According to r²SCAN+U, MgFeTiO4 (space group P4_1) has an effective density of states in the valence band at 300 K of 1.4e+21 per cm³, a splitting between the top valence band and the next same-spin band of 0.00 eV and an energy spacing ΔE between the α- and β-spin valence-band tops of 0.79 eV.
At the r²SCAN level, Mg8Ni2In (space group C2/m) shows an absorption cross section per particle volume (C_abs/V) for a small sphere immersed in water, 400 to 700 nm of 11 μm²/μm³ and an absorption cross section per particle volume (C_abs/V) for a small sphere immersed in water, 700 to 1350 nm of 3.4 μm²/μm³.
At the r²SCAN+rVV10 level, Cs2LaUS4 (space group P2/m) shows a formation energy from the elements of -1.97 eV atom⁻¹.
At the r²SCAN+U level, CuMg(SO4)2 (space group P2_1/c) shows a NN S–O separation of 1.46 Å, a NN Cu–O separation of 1.91 Å and a NN Mg–O separation of 2.01 Å.
According to r²SCAN+U, chromium tantalate (CrTaO4) (space group C2/m) has an average spin moment per Cr atom including induced moments of 3 μ_B.
At the r²SCAN level, Ti4Pt5Al (space group P4/mmm) shows an average Bader volume of Ti of 9.6 Å^3, an average Bader volume of Pt of 22.0 Å^3 and an average Bader volume of Al of 7.0 Å^3.
At the r²SCAN level, ordered Mg0.5Zn0.5Pd2 (space group C2/m) shows a worst-axis resistivity scaling figure of merit ρ0 × λ of 12.4 ×10⁻¹⁶ Ω m².
According to r²SCAN, Ni5Pt3 (space group P4/mmm) has a color coordinate L* of 86, an a* (CIELAB colour) of 1, a yellowness (b*) of 3 and a CIELAB chroma C* of 4.
According to r²SCAN, Mo11Cr5 (space group Pm) has a Mo 4d electron count per atom (filled states) of 5.2, an EF-referenced center of mass of the occupied Mo 4d partial DOS of -2.89 eV, a Cr 3d electron count per atom (filled states) of 5.0 and an EF-referenced center of mass of the occupied Cr 3d partial DOS of -2.35 eV.
At the r²SCAN+rVV10 level, K2Y2USe6 (space group C2/m) shows a calculated electronic band gap of 0.92 eV.
At the r²SCAN+rVV10 level, Fr2PaI6 (space group Fm-3m) shows a NN Pa–I separation of 3.02 Å and a NN Fr–I separation of 4.22 Å.
According to r²SCAN, YNiSiN (space group P4/nmm) has a N 2p electron count per atom (filled states) of 4.2 and an EF-referenced center of mass of the occupied N 2p partial DOS of -4.48 eV.
At the r²SCAN level, VCuSn4 (space group P4/mcc) shows a volume per atom of 20.5 Å³/atom.
According to r²SCAN, Rh2AgB (space group R-3m) has an Im ε_inter at ħω = 3 eV of 11 and an Im ε_inter at ħω = 5 eV of 6.5.
At the r²SCAN level, La2TmCuS5 (space group Cmc2_1) shows a formation energy from the elements of -2.13 eV atom⁻¹.
At the r²SCAN level, Fr4TcO5 (space group I4) shows an avg. Bader charge (Fr) of 0.84 e, an avg. Bader charge (Tc) of 2.39 e and an avg. Bader charge (O) of -1.15 e.
According to r²SCAN+U, Na2VO(P2O7) (space group P2_1/c) has a NN P–O separation of 1.50 Å, a NN V–O separation of 1.62 Å and a NN Na–O separation of 2.28 Å.
According to r²SCAN, La6SnGe2 (space group Immm) has a ħω_p of 1.48 eV, an rms Fermi velocity ⟨v_F²⟩^(1/2) of 1.92 ×10⁵ m/s, a figure of merit ρ0λ of 47.4 ×10⁻¹⁶ Ω m², a min. plasma freq. of 1.25 eV, a plasma frequency along the direction where it is highest of 1.71 eV and a ρ × λ (best axis) of 38.3 ×10⁻¹⁶ Ω m².
At the r²SCAN+U level, Ca2MnHfO6 (space group P21/c) shows a G-modulus of 106 GPa, a modulus of elasticity of 267 GPa, a Poisson ratio of 0.26, a mass density of 5.92 g/cm3, a B of 184 GPa and a universal elastic anisotropy index of 0.13.
At the r²SCAN+U level, Fe2GaO4 (space group C2/c) shows an energy above the ground-state hull of 15 meV/atom and a mass density of 5.48 g/cm3.
According to r²SCAN, Sc2MgSnN (space group P4/mmm) has a total DOS at the Fermi energy calculated with SOC of 0.41 per eV per atom.
At the r²SCAN+rVV10 level, RbBa2PaS5 (space group Immm) shows an absolute value of the nuclear quadrupole coupling constant of barium of 38.2 MHz, a position of the highest-frequency peak in the barium NQR spectrum of 19.9 MHz, a principal EFG component Vzz at the Pa site of -15.2 ×10²¹ V/m² and an asymmetry parameter η of the Pa EFG tensor of 0.36.
According to r²SCAN, Zn2GeSe4 (space group I-42m) has an avg. Bader charge (Zn) of 0.82 e, an avg. Bader charge (Ge) of 1.04 e and an avg. Bader charge (Se) of -0.67 e.
According to r²SCAN, Ba2La3NpN6 (space group C2/m) has a magnetisation μ0M of 0.081 T and a P(EF) of 60 %.